Simulation summary

formula, symmetry, case, theory, A_iso(¹³C) [MHz], dipolar ¹³C hyperfine coupling constant T (A∥ = a_iso + 2T) [MHz], integrated spin magnetization in the atom's Voronoi volume [electrons]
3C-SiC, No. 216, "substitutional Ru on the Si site, 3C polytype, charge +1, spin 1/2, about D2d symmetry, nucleus: C with 4 Si at 1.88 to 1.89 Å, 3.63 Å from the atom with the most spin, mean of 4 alike", PBEsol on HSE06 geometries, 2.17, 1.16, 0.008
diamond (C), -, "W on a lattice site, charge -1, spin 1/2, about D2d symmetry, nucleus: C with 4 C at 1.53 to 1.55 Å, 4.38 Å from the atom with the most spin, mean of 4 alike", PBEsol on HSE06 geometries, 4.99, 0.26, 0.001